First-principles data

Ba2Au4GaGe3 in P-4m2
functional: MACE-MPA-0 (machine-learned potential)
bulk modulus K: 66 GPa

B4BiAsSb2 in Amm2
functional: MACE-MPA-0 (machine-learned potential)
average volume per atom: 17.8 Å^3/atom

NiTaF6 in I4/mmm
functional: HSE06
maximum local spin moment: 1.011 μB

Cs2Na2HfSe4 in C222
functional: r2SCAN
formation enthalpy: -1.49 eV atom⁻¹